DFT results

Formula & Space group & Case & Theory & Remark & Result & experimental value \\
\hline
GeSe2 & P42/nmc & - & r2SCAN+rVV10 & - & elastic shear modulus 16 GPa; Young's modulus 40 GPa & GeSe2 (amorphous): shear modulus = 10 GPa, Young's modulus = 27.5 GPa \\
Sr10O(PO4)6 & P3 & - & hybrid DFT (HSE06) & - & calculated smallest direct band-gap energy E$_{g}$,dir 4.29 eV; mass density 4.01 g/cm^3; decomposition energy (negative if stable) -5 meV per atom & - \\
Ag$_{6}$Cd$_{2}$Sn & P$\bar{1}$ & - & r2SCAN+rVV10 & 36% if the elements aren't told apart & proportion of the equilibrium particle surface occupied by the dominant facet type 15 % & - \\
Zn$_{15}$Si$_{17}$As$_{16}$P$_{16}$ & C2 & ISPIN = 1 & r2SCANh & - & mass density 4.07 g/cm^3 & - \\
Ca$_{5}$GeLaN$_{2}$Sb & Pmmm & (001) surface & DFT (r2SCAN) & - & surface energy σ 0.95 J/m^2 & - \\
ordered In$_{0.25}$Al$_{0.75}$As & P$\bar{4}$3m & Mg$_{Al}$ defect & the study of a defect (r2SCAN, against HSE06's band edges) & - & defect formation energy E$_{f}$ (E$_{F}$ at midgap, most favorable chemical potentials) 0.16 eV & - \\
MgBe$_{2}$N$_{2}$ & P$\bar{3}$m1 & - & r2SCAN+rVV10 & - & elastic shear modulus 184 GPa; Young's modulus 423 GPa & - \\
(001)-oriented monoclinic InVO$_{4}$ surface & C2/m & against: SiC & band alignment (HSE06, as a correction to r2SCAN) & from the mean of two faces 0.8 eV apart & CBO with respect to cubic SiC (HSE06) 0.14 eV; HSE06 valence band offset (hole barrier) from cubic SiC 2.31 eV; lowest charge-carrier barrier from cubic-phase SiC with the HSE06 hybrid functional 0.14 eV & - \\
SrPt6B4 & P-3m1 & - & DFT (r2SCAN) & - & elastic shear modulus 30 GPa; Young's modulus 85 GPa & - \\
(331)-oriented MgCuSn surface & F$\bar{4}$3m & - & DFT (r2SCAN) & - & surface energy σ 1.03 J/m^2 & - \\
Tb2GaTe & Cmcm & (010) surface & DFT (r2SCAN) & - & electron work function 3.58 eV & - \\
(10$\bar{1}$0)-oriented TiCrC$_{2}$ surface & P6$_{3}$/mmc & - & DFT (r2SCAN) & - & surface energy σ 2.08 J/m^2 & - \\
Co$_{8}$GaO$_{4}$(PO$_{4}$)$_{3}$F$_{4}$ & P1 & - & r2SCAN+U & - & mean atomic volume 11.2 A^3/atom & - \\
SrHgSiSe4 & Ama2 & - & DFT (r2SCAN) & - & K$_{0}$ 34 GPa & - \\
rutile SnO$_{2}$ & - & - & hybrid DFT (HSE06) & - & calculated smallest direct band-gap energy E$_{g}$,dir 2.56 eV & band gap = 3.6 eV (tetragonal) \\
(110)-oriented AgCuZnGeTe$_{4}$ surface & I$\bar{4}$ & - & DFT (r2SCAN) & may be polar & surface energy σ 0.39 J/m^2 & - \\
(001)-oriented NiAuBi$_{3}$ surface & P2$_{1}$/m & - & the study of adsorption in HSE06+D4 (starting from r2SCAN's structures) & - & energy of adsorption of hydrogen from D4-corrected HSE06 0.47 eV; E$_{ads}$ of CO (HSE06+D4) -0.14 eV; E$_{ads}$(H) − E$_{ads}$(CO) (HSE06+D4) 0.61 eV & - \\
RbNa$_{2}$CrO$_{4}$ & I$\bar{4}$2m & - & r2SCAN+U & - & max. atomic moment 0.79 Bohr magnetons; net magnetization 0.00 T; energy by which FM order is favored over the best competing order -2 meV per magnetic atom & - \\
hexagonal La2O3 & P-3m1 & - & DFT (r2SCAN) & - & mass density 6.58 g/cm^3; decomposition energy (negative if stable) -446 meV per atom; cohesive energy (E$_{coh}$) 6.96 eV per atom & density = 6.51 g/cm³ (approximate), cohesive energy = 6.98 eV per atom (atomization enthalpy at 298 K, from measured heats, thermochemical cycle) \\
(010)-oriented MgSeO$_{4}$ surface & Cmcm & - & DFT (r2SCAN) & - & surface energy σ 0.72 J/m^2 & - \\
WMo2O8 & Cmmm & - & r2SCAN+rVV10 & - & mean atomic volume 13.2 A^3/atom & - \\
HfTi$_{2}$C$_{2}$ & R$\bar{3}$m & Zn$_{i}$ defect & DFT (r2SCAN) & - & binding energy of a single interstitial Zn atom -0.86 eV; single-Zn insertion potential -0.43 V; change in cell volume induced by one extra zinc atom 16.3 Å^3; change in total magnetic moment of the cell on adding one Zn atom 3.01 Bohr magnetons & - \\
AgRu(SO$_{4}$)$_{2}$ & C2/m & - & DFT (r2SCAN) & - & max. atomic moment 0.62 Bohr magnetons; net magnetization 0.00 T; energy by which FM order is favored over the best competing order -16 meV per magnetic atom & - \\
(100)-oriented Ni$_{4}$In surface & I4/m & - & DFT (r2SCAN) & - & electron work function 4.35 eV & - \\
HoIn$_{15}$Sb$_{16}$ & Cm & ISPIN = 1 & r2SCAN+rVV10 & - & mean atomic volume 34.7 A^3/atom & - \\
Fe$_{15}$Pt$_{40}$As & P1 & - & DFT (r2SCAN) & - & mass density 17.54 g/cm^3; decomposition energy (negative if stable) 90 meV per atom; cohesive energy (E$_{coh}$) 5.58 eV per atom; DOS at E$_{F}$ 0.64 per eV per atom & - \\
YWO$_{4}$ & Cmmm & - & a search for hops corrected in HSE06 (with a learned potential, which alone relaxed some or all structures) & here with no correction for the supercell's size & HSE06 migration barrier of interstitial Cu along the lowest-energy path 0.264 eV & - \\
CaMgAl3 & I-4m2 & (112) surface, slab: large & BEEF-vdW, on RPBE's structures & - & ΔE$_{ads}$ of O* (DFT, BEEF-vdW) -2.32 eV & - \\
ScTi$_{4}$N$_{5}$ & Immm & - & DFT (r2SCAN) & - & mass density 5.19 g/cm^3; decomposition energy (negative if stable) 13 meV per atom; cohesive energy (E$_{coh}$) 6.65 eV per atom; DOS at E$_{F}$ 0.37 per eV per atom & - \\
1:2 ordered perovskite Ba$_{3}$MgTa$_{2}$O$_{9}$ & - & - & r2SCAN+rVV10 & - & K$_{0}$ 151 GPa & - \\
LiGeSbSe$_{3}$ & P1 & - & the study of doping limits (r2SCAN+rVV10, against HSE06's band edges) & - & lowest Fermi level attainable by p-type doping, referenced to the VBM 0.11 eV; n-type pinning energy below the CBM 0.57 eV & - \\
Dy$_{3}$Co$_{3}$Zn & Cmcm & - & r2SCAN+rVV10 & 4f moments left out & total magnetic moment per atom 0.00 Bohr magnetons per atom & - \\